{"compound": "C7H10O5", "space_group": "P1", "method": "r²SCAN+rVV10", "highest phonon frequency ω_max [cm^-1]": 3275, "highest LO phonon frequency at Γ [cm^-1]": 3272, "centroid of the phonon DOS [cm^-1]": 1184, "Debye temperature from the first moment of the phonon density of states [K]": 2272, "widest phononic band gap [cm^-1]": 1078, "E_ZPE [meV/atom]": 220.2}
{"compound": "grossite CaAl4O7", "method": "r²SCAN", "highest phonon frequency ω_max [cm^-1]": 1021, "highest LO phonon frequency at Γ [cm^-1]": 1021, "centroid of the phonon DOS [cm^-1]": 464, "Debye temperature from the first moment of the phonon density of states [K]": 890, "widest phononic band gap [cm^-1]": 14, "E_ZPE [meV/atom]": 86.2}
{"compound": "CaGeF6", "space_group": "R-3", "method": "r²SCAN", "highest phonon frequency ω_max [cm^-1]": 684, "highest LO phonon frequency at Γ [cm^-1]": 684, "centroid of the phonon DOS [cm^-1]": 308, "Debye temperature from the first moment of the phonon density of states [K]": 591, "widest phononic band gap [cm^-1]": 80, "E_ZPE [meV/atom]": 57.3}
{"compound": "Ga3AlP4", "space_group": "I-42m", "method": "r²SCAN", "highest phonon frequency ω_max [cm^-1]": 463, "highest LO phonon frequency at Γ [cm^-1]": 463, "centroid of the phonon DOS [cm^-1]": 266, "Debye temperature from the first moment of the phonon density of states [K]": 510, "widest phononic band gap [cm^-1]": 36, "E_ZPE [meV/atom]": 49.4}
{"compound": "Cd4ZnO5", "space_group": "I4", "method": "r²SCAN", "remark": "may be too low, without LO-TO splitting", "highest phonon frequency ω_max [cm^-1]": 490}
{"compound": "CaSmCuO3Cl", "space_group": "P4/nmm", "method": "r²SCAN", "highest phonon frequency ω_max [cm^-1]": 625, "highest LO phonon frequency at Γ [cm^-1]": 625, "centroid of the phonon DOS [cm^-1]": 267, "Debye temperature from the first moment of the phonon density of states [K]": 512, "widest phononic band gap [cm^-1]": 0, "E_ZPE [meV/atom]": 49.6}
{"compound": "SrMg", "space_group": "Pm-3m", "method": "r²SCAN", "highest phonon frequency ω_max [cm^-1]": 171, "centroid of the phonon DOS [cm^-1]": 109, "Debye temperature from the first moment of the phonon density of states [K]": 210, "widest phononic band gap [cm^-1]": 0, "E_ZPE [meV/atom]": 20.3, "cv at 298 K [J g⁻¹ K⁻¹]": 0.434}
{"compound": "Ti3TaC4", "space_group": "Cmmm", "method": "r²SCAN", "highest phonon frequency ω_max [cm^-1]": 776, "centroid of the phonon DOS [cm^-1]": 429, "Debye temperature from the first moment of the phonon density of states [K]": 823, "widest phononic band gap [cm^-1]": 82, "E_ZPE [meV/atom]": 79.8, "cv at 298 K [J g⁻¹ K⁻¹]": 0.373}
{"compound": "TlV3O8", "space_group": "P21/m", "method": "r²SCAN", "highest phonon frequency ω_max [cm^-1]": 1058, "highest LO phonon frequency at Γ [cm^-1]": 1058, "centroid of the phonon DOS [cm^-1]": 390, "Debye temperature from the first moment of the phonon density of states [K]": 748, "widest phononic band gap [cm^-1]": 159, "E_ZPE [meV/atom]": 72.5}
{"compound": "YScCr2O8", "space_group": "F222", "method": "r²SCAN+U", "remark": "may be too low, without LO-TO splitting", "highest phonon frequency ω_max [cm^-1]": 951}
{"compound": "3R-CaGe2", "space_group": "R-3m", "method": "r²SCAN", "highest phonon frequency ω_max [cm^-1]": 248, "centroid of the phonon DOS [cm^-1]": 164, "Debye temperature from the first moment of the phonon density of states [K]": 315, "widest phononic band gap [cm^-1]": 0, "E_ZPE [meV/atom]": 30.6, "cv at 298 K [J g⁻¹ K⁻¹]": 0.381}
{"compound": "Ba(NH3)(BH4)2", "space_group": "Pnma", "method": "r²SCAN", "highest phonon frequency ω_max [cm^-1]": 3575, "highest LO phonon frequency at Γ [cm^-1]": 3574, "centroid of the phonon DOS [cm^-1]": 1133, "Debye temperature from the first moment of the phonon density of states [K]": 2174, "widest phononic band gap [cm^-1]": 997, "E_ZPE [meV/atom]": 210.8}
{"compound": "NaGdCl4", "space_group": "P-1", "method": "r²SCAN+rVV10", "highest phonon frequency ω_max [cm^-1]": 301, "highest LO phonon frequency at Γ [cm^-1]": 301, "centroid of the phonon DOS [cm^-1]": 150, "Debye temperature from the first moment of the phonon density of states [K]": 288, "widest phononic band gap [cm^-1]": 0, "E_ZPE [meV/atom]": 27.9}
{"compound": "BaGa4", "space_group": "I4/mmm", "method": "r²SCAN", "highest phonon frequency ω_max [cm^-1]": 205, "centroid of the phonon DOS [cm^-1]": 122, "Debye temperature from the first moment of the phonon density of states [K]": 234, "widest phononic band gap [cm^-1]": 8, "E_ZPE [meV/atom]": 22.7, "cv at 298 K [J g⁻¹ K⁻¹]": 0.290}
{"compound": "Ba2ZnBiAs", "space_group": "P21/m", "method": "r²SCAN+rVV10", "highest phonon frequency ω_max [cm^-1]": 265, "highest LO phonon frequency at Γ [cm^-1]": 265, "centroid of the phonon DOS [cm^-1]": 98, "Debye temperature from the first moment of the phonon density of states [K]": 188, "widest phononic band gap [cm^-1]": 85, "E_ZPE [meV/atom]": 18.3}
{"compound": "Ba3GeO", "space_group": "Pnma", "method": "r²SCAN+rVV10", "highest phonon frequency ω_max [cm^-1]": 306, "centroid of the phonon DOS [cm^-1]": 117, "Debye temperature from the first moment of the phonon density of states [K]": 224, "widest phononic band gap [cm^-1]": 22, "E_ZPE [meV/atom]": 21.7, "cv at 298 K [J g⁻¹ K⁻¹]": 0.240}